Simulation summary

1. Hf5In2 (space group P-1), Ga substituting for In, 1 in 8: GGA-PBEsol substitution energy E_sub -0.20 eV
2. RaCdSbF (space group P4/nmm), As substituting for Sb, 1 in 8: rMS-RPBEl (remark: doubtful: it includes the strain energy of another functional's geometry) substitution energy E_sub -0.15 eV
3. Hf4Co7Ge6 (space group Im-3m), As substituting for Co (6-fold site), 1 in 14: PET-OMat-S (machine-learned potential) substitution energy E_sub 3.11 eV
4. TiRh2Ni (space group P4/mmm), copper incorporated on the nickel sublattice, 1 in 8: r²SCAN substitution energy E_sub 0.22 eV